When a Cl atom (in Cl3Hf; bonded to Hf, and to W of the surface) of the adsorbed product of the step HfCl4 → HfCl3* + Cl* on W(110)-(2×1) with 0.5 ML of O in threefold hollow sites (surface coverage 0.88 nm⁻²) is calculated with r2SCAN ΔSCF on r2SCAN+rVV10 geometries (remark: not checked against measurements; the product may have lower forms), the ΔBE(Cl 2p3/2) vs. Cl bonded to Hf in HfCl4(g) (adsorbate-free surface work function Φ added) is -1.79 eV, the Cl 2p3/2 BE shift, initial-state part (adsorbate-free surface WF added, reference: Cl bonded to Hf in gas-phase HfCl4) is 0.68 eV and the Cl 2p3/2 BE shift due to final-state effects, referenced to Cl bound to Hf in HfCl4 vapor (WF of the adsorbate-free surface added to the BE) is -2.47 eV.
When a Cl atom (in Cl3Ti; bonded to Ti, and to Mg of the surface) of the adsorbed product of the step TiCl4 → TiCl3* + Cl* on bare MgO(100) surface (surface coverage 0.71 nm⁻²) is calculated with PBEsol ΔSCF on r2SCAN+rVV10 geometries (remark: not checked against measurements; the product may have lower forms), the Cl 2p3/2 BE shift (reference: Cl attached to Ti in TiCl4 vapor) is -3.46 eV.
We ran PBEsol ΔSCF on r2SCAN+rVV10 geometries on a Cl atom (bonded to 2 Zn of the surface; accepting an H bond from O) of reacted HCl (split into Cl (on Zn) and H (on O)) on hydroxylated wurtzite ZnO(0001), with 5.6 bridging OH per nm² (coverage 0.92 per nm²) (remark: not checked against measurements; the slab has an unscreened polarization field; other products may be lower) and found that its Cl 2p3/2 BE shift (reference: Cl attached to H in HCl vapor) is -5.47 eV.
When a Cl atom (bonded to Ge of the surface) of reacted Cl2 (split into Cl (on Ge) and Cl (on Si)) on Si0.5Ge0.5(100) with Si–OH and Ge–H on every dimer, alternating sides along the dimer row (surface coverage 0.82 nm⁻²) is calculated with PBEsol ΔSCF on r2SCAN+rVV10 geometries (remark: not checked against measurements; one random arrangement of the alloy; other products may be lower), the Cl 2p3/2 BE shift (reference: Cl attached to Cl in Cl2 vapor) is -4.69 eV.